DFT results

## amorphous Al2O3 surface at a coverage of 7.2 OH per nm², surface Al atom (bonded to 5 O, and to N of the adsorbate; 1.9 Å below the adsorbate-free surface's top heavy atom) beside intact adsorbed 1,2,4-triazole, adsorbed at an areal density of 0.90/nm²
r2SCAN ΔSCF on r2SCAN+rVV10 geometries results
remark: one small patch, and a learned potential made the glass; the surface is metastable, as it has a lower form; its calibration, in a metal, may not carry over
E_B(Al 2p3/2) (adsorbate-free surface E_vac = 0, calibrated to one experimental line): 79.70 eV

## shorted MIM capacitor with a wurtzite AlN(0001) layer and SrNbO3(001) electrodes (SrO termination), 8 cation planes thick, cubic perovskite SrNbO3 strained to fit the film, abrupt single-domain model, at the interface that the polarization points toward
r2SCAN+rVV10 results
remark: not checked against measurements; the electrode is strained by up to 5.7%; an electrode reconstructed
areal density of contacts between aluminum in the film and oxygen in the electrode: 6.7 per nm²
shortest Al(film)–O(electrode) distance: 1.74 angstrom
mean interfacial bond length between film Al and electrode O: 1.76 angstrom
areal density of contacts between aluminum in the film and strontium in the electrode: 20.0 per nm²
shortest Al(film)–Sr(electrode) distance: 3.10 angstrom
mean interfacial bond length between film Al and electrode Sr: 3.40 angstrom

## the aqueous cleavage of the Si-N bond of Si(NH2)2(OH)-NH2 (a cluster model of silicon nitride) by water, 3 further explicit waters, in pure water, associative path
ωB97M-V/SMD//B3LYP-D4 results
remark: this method missed its lab check
E_el(reactant complex) − E_el(separated reactants): -39.0 kJ/mol
electronic energy of TS1 (Si–O bond formation and 2 H transfers) relative to the separated reactants: 10.7 kJ/mol
relative electronic energy of the adduct intermediate (separated reactants set to zero): -72.9 kJ/mol
electronic energy change from the isolated reactants to transition state 2 (Si-N bond dissociation): -59.2 kJ/mol
ΔE_elec of the product complex vs. separated reactants: -115.5 kJ/mol

## O interstitial in an amorphous In-Ga mixed oxide (In:Ga = 3:1 by moles of metal), at a site where it rests at charge 0 as a peroxide ion, with O bonded to In at 2.12 Å, In at 2.13 Å, In at 2.63 Å, and O bonded to In at 2.16 Å, In at 2.41 Å, In at 2.54 Å, Fermi level at the conduction band minimum, against ½O2
DD-PBE0 results
remark: a learned potential made the glass; not checked against measurements, and a related check on crystals missed; a single hole may be bound too weakly; one site in one model
formation energy in charge state -1: 0.51 eV

## reaction Ru(Me-amd)(CO)* → Ru(CO)* + Me-amd* on Ru/Si-terminated CsCl-type RuSi(110), Me-amd: N,N'-dimethylacetamidinate
r2SCAN+rVV10//rev-vdW-DF2 results
remark: the same calculation in rev-vdW-DF2 missed its lab check
activation energy from the adsorbed reactant: 0.93 eV

## NH2- and NH-covered beta-phase Si3N4(0001) (6.0 and 6.0 per nm², respectively), F atom (in F5H5HfN3W; bonded to W) of the adsorbed product of the step Hf-N-H* + WF6 → Hf-N-WF5* + HF (earlier: HfCl4 binds at N-H and loses Cl as HCl, then NH3 replaces the grafted group's Cl with NH2, releasing HCl (three times)), adsorbed at an areal density of 0.67/nm²
PBEsol ΔSCF on r2SCAN+rVV10 geometries results
remark: not checked against measurements; the product may have lower forms
F 1s core-level shift (CLS) from the line of F bound to W in gas-phase WF6: -5.68 eV

## the reaction Al(CH3CH(CH2)CH3)I* → AlI* + CH3CH(CH2)CH3* on Al-terminated γ-TiAl(110)
harmonic transition-state theory on r2SCAN+rVV10//rev-vdW-DF2 results
remark: the same calculation in rev-vdW-DF2 missed its lab check on barriers; the slab's lower magnetic state isn't used
log10(k_1/s⁻¹), forward step, T = 200 °C: 7.7
log10(k_1/s⁻¹), forward step, T = 300 °C: 8.5
log10(k_1/s⁻¹), forward step, T = 400 °C: 9.1
log10 of the reverse rate coefficient in s⁻¹ per surface site at 300 °C, for unit coverages of the reacting species: 11.6

## V_O in amorphous Ga-Zn-O (Ga:Zn = 2:1 at. ratio), structure 7, 168 atoms per cell
HISS + transition-state theory with r2SCAN prefactors results
remark: a learned potential made the glass; not checked against measurements; the highest saddle's energy is only estimated; corrected for the glass's own relaxation
activation energy of the defect's diffusivity at charge +2, 100 to 400 °C: 2.14 eV
log D_0 (base 10, D_0 in cm²/s) from the Arrhenius relation D = D_0 exp(-E_a/kT), q = +2, 100 to 400 °C: -1.4